According to r2SCAN+rVV10, a surface Ru atom (bonded to 2 H and 9 Ru, and to O of the adsorbate; level with the adsorbate-free surface's top heavy atom; one of 3 alike) beside reacted RuO4 (turned into HO4Ru (with H from the slab, on Ru)) on Ru(0001), with a full layer of H in fcc hollows (coverage 0.99 per nm²) (remark: other products may be lower) has a ruthenium–hydrogen bond length of 1.89 angstrom, a shortest Ru-Ru bond distance of 2.62 angstrom, a largest bonded Ru–Ru distance of 2.74 angstrom and a Ru–O bond length to the adsorbate of 2.16 angstrom.
At the r2SCAN+rVV10 level, initially bare m-ZrO2(-111) after substitution of 3.0 O/nm² by 2 Br per O removed (lateral cell area of 1.33 nm²) (remark: from a provisional projection) shows an initial-state average ICOHP of the back bonds to O left unbroken, for surface Zr that gains 1 added Br neighbors of -4.04 eV and a post-modification mean ICOHP of surviving back bonds to O at surface Zr bonded to 1 added Br of -4.15 eV.
At the GGA-PBEsol level, Au (fcc) sigma-9 (221)[1-10] symmetric tilt boundary containing Bi (1 solute atom per 0.77 nm²) (remark: only its sign in r2SCAN was checked against measurements) shows a change in Griffith work of interfacial separation per solute atom (Rice-Wang, negative if embrittling), solute at the energetically preferred site on either fracture surface of -0.98 eV.
According to r2SCAN ΔSCF, a Ti atom (bonded to 7 O at 2.08 to 2.23 Å and 1 Zr at 2.62 Å; 3.1 Å from the defect's centre; 2.5 Å into the orthorhombic Hf0.5Zr0.5O2 from the electrode's outer plane that the polarization points towards) at Al on N's site (in the electrode's outer plane that the polarization points towards) in a stack of orthorhombic Hf0.5Zr0.5O2 between TiN(111) electrodes with 5.6 more O per nm² (remark: atoms' shifts narrowly missed their lab check; one small model of the interface; the oxide has a head-to-head domain wall; includes a wider rearrangement of the stack; atoms move off their sites) has a Ti 2p BE shift vs. the same atom without the defect of -0.25 eV.